Calculated properties

Within PBEsol on HSE06 geometries, a complex of substitutional chlorine on the oxygen site and substitutional niobium on the zirconium site in monoclinic ZrO2 (space group P2_1/c) (charge -1, spin 1/2, on the O site with 3 Zr at a mean 2.09 Å, about C1 symmetry, nucleus: Zr with 6 O at 2.03 to 2.26 Å and 1 Cl at 2.61 Å, 3.62 Å from the atom with the most spin) (remark: not checked against measurements; the sign means little, as η is near 1) is found to have a quadrupolar coupling constant of ⁹¹Zr of -35.9 MHz.